Simulation summary

compound; symmetry; system; theory; result
Cd₃ZnS₃Te; No. 156; at 1 GPa; Stillinger-Weber (force field); volume 25.0 Å³ per atom
NiMnSb₂O₈; No. 65; -; r2SCAN; mean electron mass 0.63 electron masses
In₂AlGaTe₄; No. 8; -; PET-OMAD-S (machine-learned potential); lowest optical phonon at the zone centre (negative if imaginary) 18.19 cm⁻¹
TaPt₆Ga; No. 123; -; PBEsol; energy of formation -0.63 eV per atom